Simulation summary

[Te(HO2)(OH)3] species in an aqueous medium, seesaw, singlet, ligand bound by 1 O, protonated at O; ligand, in any protonation state: peroxide / B3LYP-D4/C-PCM with no outer waters / distance between tellurium and the coordinating oxygen of the ligand: 2.123 Å / shortest Te–O(hydroxide) distance: 1.970 Å / longest Te–OH bond length: 2.044 Å